r²SCAN ΔSCF on r²SCAN+rVV10 geometries gives a C atom (bonded to 3 H and Al; one of 3 alike) of intact adsorbed AlMe3 on 4H-SiC(0001), with one OH on each top Si atom (coverage 1.02 per nm²) (remark: not checked against measurements; an idealized termination) a ΔEB(C 1s) relative to gaseous Me3Al (reference C bound to 3 H and Al) of -1.86 eV, an initial-state shift ΔE_init(C 1s) relative to C bonded to 3 H and Al in a free AlMe3 molecule of -0.72 eV and a final-state (screening) contribution to the C 1s core-level shift relative to C bonded to 3 H and Al in gaseous AlMe3 of -1.14 eV.
r²SCAN ΔSCF on r²SCAN+rVV10 geometries gives a C atom (bonded to 2 H and 2 C; one of 2 alike) of intact adsorbed (benzene)(1,3-cyclohexadiene)ruthenium on pristine Mo(110) (coverage 0.89 × 10¹⁴ cm⁻²) (remark: not checked against measurements; partly dissociated, with a bond stretched by over 18%) a core-level C 1s binding-energy shift (relative to C bonded to 2 H and 2 C in gaseous Ru(C6H6)(chd), after adding the adsorbate-free surface's work function) of -0.12 eV, an initial-state part of the C 1s shift (relative to C bonded to 2 H and 2 C in gaseous Ru(C6H6)(chd), after adding the adsorbate-free surface's work function) of 1.85 eV and a final-state (screening) part of the C 1s shift (relative to C bonded to 2 H and 2 C in gaseous Ru(C6H6)(chd), after adding the adsorbate-free surface's work function) of -1.97 eV.
r²SCAN ΔSCF on HSE06 geometries predicts that a C atom (bonded to 1 C at 1.53 Å and 3 Si at 1.94 to 1.99 Å; 1.7 Å from the defect's centre; 5.4 Å into the 4H-SiC from the interface) at a Si vacancy (charge +2; 5.3 Å into the 4H-SiC from the interface) in a stack of heterostructure of SiO₂ on 4H-SiC with (112̄0) substrate orientation (remark: atoms' shifts narrowly missed their lab check; one small model of the interface; atoms move off their sites) has a C 1s chemical shift relative to the same atom in the absence of the defect of 1.73 eV.
RPBE ΔSCF on r²SCAN+rVV10 geometries predicts that a C atom (in C14H17Ru; bonded to H, 2 C and Ru; one of 8 alike) of the adsorbed product of the step Ru(EtCp)2 → C14H17Ru* + H* (Ru(EtCp)2 dissociates at a C-H bond of an ethyl's CH3) on 0.25 ML O(fcc)/Ir(111)-(2×2) (coverage 0.98 × 10¹⁴ cm⁻²) (remark: not checked against measurements; the product may have lower forms; the hole is probably overscreened in this small cell; a charge-transfer final state, so the main line may lie higher) has a core-level C 1s binding-energy shift (relative to C bonded to H, 2 C and Ru in gaseous Ru(EtCp)2, the lower in binding energy of 2 such, after adding the adsorbate-free surface's work function) of -0.04 eV.
RPBE ΔSCF on r²SCAN+rVV10 geometries predicts that a C atom (bonded to 3 H and N; one of 2 alike) of intact adsorbed SiH3(NMe2) on bare Pnma-NiSi(010) (shortest cell edge along b) (coverage 0.89 × 10¹⁴ cm⁻²) (remark: not checked against measurements; the thin slab distorts; the surface is metastable, as it has a lower form) has a core-level C 1s binding-energy shift (relative to C bonded to 3 H and N in gaseous SiH3(NMe2), after adding the adsorbate-free surface's work function) of -0.97 eV.
PBEsol ΔSCF on r²SCAN+rVV10 geometries gives a C atom (in C12H21O5Ti; bonded to O and 3 C; one of 2 alike) of the adsorbed product of the step O-Ti(C5Me5)(OMe)2* + O3 → O-Ti(OMe)2(C5Me5O3)* (earlier: Ti(C5Me5)(OMe)3 binds at O-H and loses OMe as MeOH) on (101) surface of α-cristobalite SiO₂ with a single-silanol density of 4.9 nm⁻² (coverage 0.61 × 10¹⁴ cm⁻²) (remark: not checked against measurements; the product may have lower forms) a core-level C 1s binding-energy shift (relative to C bonded to 3 C and Ti in gaseous Ti(C5Me5)(OMe)3) of 2.24 eV.
PBEsol ΔSCF on r²SCAN+rVV10 geometries predicts that a C atom (bonded to 2 H, C and In) of intact adsorbed (3-dimethylaminopropyl)dimethylindium on a-InGaZnO₄ (6.9 OH/nm²) (coverage 0.86 × 10¹⁴ cm⁻²) (remark: not checked against measurements; one small patch, and a learned potential made the glass; the surface is metastable, as it has a lower form; partly dissociated, with a bond stretched by over 18%; a bond of the surface opens) has a core-level C 1s binding-energy shift (relative to C bonded to 2 H, C and In in gaseous InMe2(dmp)) of -0.58 eV.
HSE06 ΔSCF on r²SCAN+rVV10 geometries gives a C atom (in C3H9Si; bonded to 3 H and Si; one of 3 alike) of reacted SiHMe3 (split into C3H9Si (on O) and H (on Zn)) on hydroxylated wurtzite ZnO(0001) with a bridging OH density of 5.6 × 10¹⁴ cm⁻² (coverage 0.92 × 10¹⁴ cm⁻²) (remark: not checked against measurements; the slab has an unscreened polarization field; other products may be lower) a core-level C 1s binding-energy shift (relative to C bonded to 3 H and Si in gaseous SiHMe3) of -2.72 eV.
r²SCAN ΔSCF on r²SCAN+rVV10 geometries gives a C atom (in C4H13HfN2O; bonded to 3 H and N; one of 4 alike) of the adsorbed product of the step O-Hf(NMe2)3* + H2O → O-Hf(NMe2)2(OH)* + HNMe2 (earlier: Hf(NMe2)4 binds at O-H and loses NMe2 as HNMe2) on amorphous HfO2 with 6.7 OH per nm² (coverage 0.84 per nm²) (remark: not checked against measurements; one small patch, and a learned potential made the glass; the product may have lower forms) a core-level C 1s binding-energy shift relative to C bonded to 3 H and N in gaseous Hf(NMe2)4, a mean over 8 such atoms of -0.91 eV, a C 1s ΔEi, initial-state part, relative to C bonded to 3 H and N in gaseous Hf(NMe2)4, averaged over 8 such atoms of 0.12 eV and a screening (final-state) component of the C 1s XPS shift relative to the 8-atom average for C bonded to 3 H and N in free Hf[N(CH3)2]4 molecules of -1.03 eV.
HSE06 ΔSCF on r²SCAN+rVV10 geometries gives a C atom (in C4F6; bonded to 2 F and C, and to Si of the surface) of reacted hexafluorobutadiene (inserted into a surface Ge-Si bond) on Si₀.₅Ge₀.₅(100) surface with OH bound to the Si atom and H to the Ge atom of each dimer, on alternating sides of the row (coverage 0.82 × 10¹⁴ cm⁻²) (remark: not checked against measurements; one random arrangement of the alloy; other products may be lower) a C 1s binding energy minus that of C bonded to 2 F and C in gaseous C₄F₆ of -2.94 eV.
r²SCAN ΔSCF on r²SCAN+rVV10 geometries predicts that a C atom (in CHO2; bonded to H and 2 O) of reacted HCOOH (split into CHO2 (on La) and H (on O)) on (0001) face of hexagonal-phase La₂O₃ after hydroxylation, with OH at an areal density of 10.0 nm⁻² (coverage 0.83 × 10¹⁴ cm⁻²) (remark: not checked against measurements; one of several forms of this termination; the surface is metastable, as it has a lower form; other products may be lower; a little less sure, as it converged slowly) has a C 1s BE relative to that of C coordinated to H and 2 O in HCOOH vapor of -3.75 eV and a core-hole screening (final-state) term of the C 1s shift relative to C bonded to H and 2 O in gaseous HCOOH of -1.75 eV.
r²SCAN ΔSCF on r²SCAN+rVV10 geometries predicts that a C atom (bonded to H, 2 C and Sc; one of 10 alike) of intact adsorbed ScCp3 on pristine Cu(111) (coverage 1.14 × 10¹⁴ cm⁻²) (remark: not checked against measurements; partly dissociated, with a bond stretched by over 18%; a charge-transfer final state, so the main line may lie higher) has a core-level C 1s binding-energy shift (relative to C bonded to H, 2 C and Sc in gaseous ScCp3, after adding the adsorbate-free surface's work function) of 0.08 eV and a final-state (screening) part of the C 1s shift (relative to C bonded to H, 2 C and Sc in gaseous ScCp3, after adding the adsorbate-free surface's work function) of -1.62 eV.